{"compound": "Ti2ZrN3", "space_group": "I4/mmm", "system": "(001) plane strained biaxially by -2%", "method": "DFT-PBEsol", "lowest zone-center optical phonon frequency (negative if imaginary) [cm^-1]": 174.2}
{"compound": "Ge7Si5", "space_group": "P3m1", "method": "HSE03", "computed band-gap energy [eV]": 0.99}
{"compound": "ordered Mg0.5Cd1.5SnO3", "space_group": "P3m1", "system": "same cell size and shape as MgCd3Zn2O6", "method": "DFT-PBEsol", "mean nearest-neighbour distance [angstrom]": 2.064, "⟨d⟩ from the Sn site to its 4 NNs [angstrom]": 2.193}
{"compound": "ordered Al0.75In0.25As", "space_group": "P-43m", "system": "-1% uniaxial deformation along [110]", "method": "HSE06@PBE", "computed lowest direct bandgap [eV]": 1.868}